1. rhombohedral Li2SeI6 (#148): MS0 hole mass (harmonic mean over directions) 0.726 m_e
2. Y2ScGaN4 (C2/m): r2SCAN+D3(BJ) hole mass (harmonic mean over directions) 0.518 m_e